Calculated properties

Within r2SCAN+rVV10, the sodium neptunium plutonium selenide Na₃NpPu₂Se₆ (space group C2/m, No. 12) is found to have a modulus of the Np atomic spin moment with SO coupling of 3.55 μ_B, a modulus of the Pu atomic spin moment with SO coupling of 4.68 μ_B and a net spin magnetisation including spin-orbit coupling of 13.59 μB per formula unit.
the rubidium strontium uranium oxide Rb₄Sr₃UO₈ (space group R3̄m, No. 166) was studied in r2SCAN meta-GGA, where its n(Rb 4p) per atom summed over filled states equals 5.9, its occupied Rb 4p band center relative to the valence band maximum equals -11.13 eV, its n(U 6d) per atom summed over filled states equals 1.7, its occupied U 6d band center relative to the valence band maximum equals -3.69 eV, its n(U 5f) per atom summed over filled states equals 2.4 and its occupied U 5f band center relative to the valence band maximum equals -2.66 eV.
Within r2SCAN+rVV10, the cesium mercury scandium telluride CsHgScTe₃ (space group Cmcm, No. 63) is found to have an average Bader charge of Cs of 0.78 e, an average Bader charge of Hg of 0.02 e, an average Bader charge of Sc of 1.72 e and an average Bader charge of Te of -0.84 e.
Ca2Cu3Si (space group Cm) was studied in r2SCAN meta-GGA, where its shear modulus μ equals 34.4 GPa, its Young's modulus (Y) equals 87.6 GPa, its Poisson's ratio ν equals 0.27, its density equals 4.52 g/cm³, its incompressibility K equals 62.5 GPa and its Ranganathan–Ostoja-Starzewski anisotropy index equals 0.59.